r2SCAN gives La1 S4 Sc2 [Cmcm, orthorhombic] an imaginary part of the interband dielectric function at 0.5 eV of 11, an imaginary part of the interband dielectric function at 0.75 eV of 15, an imaginary part of the interband dielectric function at 1 eV of 6.5, an imaginary part of the interband dielectric function at 1.25 eV of 4.4, an imaginary part of the interband dielectric function at 1.5 eV of 1.9 and an imaginary part of the interband dielectric function at 2 eV of 0.63.
r2SCAN predicts that Hf6 N8 Sc1 [Fm-3m, cubic] has an imaginary part of the interband dielectric function at 3 eV of 1.1 and an imaginary part of the interband dielectric function at 5 eV of 4.8.